Calculated properties

SrLaVO4 in No. 107
functional: DFT-PBEsol
magnetic moment per atom: 0.26 μ_B/atom

Pt3CuAl2 in No. 156
functional: DFT-PBEsol
lowest optical phonon frequency at Γ (imaginary shown as negative): 41.17 cm⁻¹

Sr2SnIrO6 in No. 12
functional: DFT-HSE06
cell volume per atom: 12.7 Å³ per atom

TiNi2Al in P4/mmm
functional: DFT-HSE06
lowest optical phonon frequency at Γ (imaginary shown as negative): 145.7 cm⁻¹

Mg3Y2Co2 in No. 65, shear strain of +1.2% between the [100] and [010] directions
functional: DFT (LDA)
electronic density of states near the Fermi level (within about 0.2 eV): 0.814 states/eV per atom

Sr2HfPtO6 in No. 225, external pressure of 5 GPa
functional: DFT-r2SCAN
cell volume per atom: 12.7 Å³ per atom

CsKAu2Cl8 in No. 5
functional: PET-MAD-S 1.6+D3(BJ) (machine-learned potential)
cell volume per atom: 28.9 Å³ per atom

elpasolite Rb2KYF6 in No. 225
functional: DFT (LDA)
calculated band-gap energy: 6.14 eV

Mg2Pb2SnSe5 in No. 139, external pressure of 4 GPa
functional: DFT (LDA)
calculated E_g^dir: 0.168 eV

KSbF4 in C2
functional: DFT-PBEsol
remark: doubtful: two programs disagree under PBEsol
m_e*: 1.63 m₀

Sr2BiNbO6 in No. 12
functional: WC
cell volume per atom: 14.8 Å³ per atom

La2CoCuGe2 in No. 187
functional: PET-OMat-S (machine-learned potential)
enthalpy of formation: -0.60 eV/atom

LaCoGe3 in No. 107, +1% (001) biaxial strain
functional: r2SCAN-L
electronic density of states near the Fermi level (within about 0.2 eV): 0.396 states/eV per atom

Hg3AsI3 in Pm
functional: DFT-r2SCAN
a-axis length: 7.511 Å
cell length b: 4.691 Å
length of lattice vector c: 7.514 Å
volumetric mass density: 6.670 g/cm^3
average nearest-neighbor distance ⟨d_NN⟩: 2.696 Å
conventional unit cell angle β: 96.17 degrees

Zr3Ir2PdAl3 in No. 189, in the Zr3Co2PdAl3 lattice
functional: TPSS
electronic density of states near the Fermi level (within about 0.2 eV): 0.402 states/eV per atom

NbW2S3Se3 in P3m1
functional: PET-OMat-S (machine-learned potential)
remark: doubtful: it includes the strain energy of another functional's geometry
enthalpy of formation: -0.73 eV/atom